Calculated properties

Formula & Symmetry & Functional & Lowest optical phonon at the zone centre (negative if imaginary) [cm⁻¹] \\
\hline
Ba3 Ge1 O4 & P4/mmm & MACE-MPA-0 (machine-learned potential) & -316.5 \\